Simulation summary

* low-density a-InGaZnO4 (ρ = 5.24 g/cm³), Zn atom (bonded to 4 O at 1.89 to 2.05 Å) (the lower in coupling of 2 such), quenched sample no. 1, free of defects: DFT (r2SCAN) (remark: such values missed their lab check; a learned potential made the glass) electric quadrupole interaction constant C_Q(⁶⁷Zn) 17.6 MHz, asymmetry parameter η of the electric field gradient tensor 0.72